Simulation summary

compound  case  theory  remark  E<sub>seg</sub> at the most stable site, relative to a bulk CoSi<sub>2</sub> interstitial site (negative = bound) [eV]
interstitial O at the Si-terminated CoSi<sub>2</sub>(111) ∥ N-terminated WC-prototype TaN(0001) coincidence interface  area per solute 0.86 nm², supercell with 7:12 surface cells, rotation angle 10.9°, in-plane strains in TaN of -2.2% and -2.2%  r2SCAN  not checked against measurements; an idealized interface, with no sites tried inside the TaN; a lower structure may exist; the clean interface may be only metastable  -1.90